crystal; symmetry; theory; remark; theoretical band-gap energy (incl. SOC) [eV]
Rb2NpO5; P4/mmm; r2SCAN; -; 0.00
Ca3Ir2In3; Pnma; r2SCAN; -; 0.00
CaLa8Ir4; C2/m; r2SCAN; -; 0.00
VRhPt; Cmcm; r2SCAN; -; 0.00
TiNiPtGa; I-4m2; r2SCAN; -; 0.00
La6SiTe5; C2/m; r²SCAN+rVV10; -; 0.00
Sr3Mg7Pt4; C2/m; r2SCAN; -; 0.00
LaAuS; R-3m; HSE06; -; 0.00
BaMg12Au6; R-3m; r2SCAN; -; 0.00
TmOsB2; Pnma; r2SCAN; 4f levels left out; 0.00
Mg2AlSn; P2_1/m; r2SCAN; -; 0.00
Zr3CuAu2Al3; P-62m; r2SCAN; -; 0.00